Calculated properties

MgZn3O4 (P-4m2), +3% uniaxial strain along [110] by PBE0+D3(BJ) (remark: doubtful: it includes the strain energy of another functional's geometry) => elastic strain energy 3.069 meV per atom
In2GaSb3 (Cc), -1% biaxial strain in the (010) plane by PET-OMat-S+D3(BJ) (machine-learned potential) => cell volume per atom 32.4 Å³ per atom
RuCoNiSi6 (#156) by PBEsol => E_form -0.46 eV/atom
AgPb2Sn2 (#37) by LAK => theoretical energy band gap 0.00 eV
caesium tin bromide (#221), same cell size and shape as CsSnI3 by PBE => theoretical minimum vertical band gap 1.188 eV
BaMgIrO4 (#107) by PBE (remark: doubtful: it includes the strain energy of another functional's geometry) => E_form -1.52 eV/atom
Tl3Mn2F7 (I4/mmm) by PBE+U => max. atomic spin moment ms 4.660 μB
Al2O3 (Pnma) by PBE => E_form -2.74 eV/atom [observed: Al2O3 (α, R-3c): formation enthalpy = -1675.7 kJ/mol]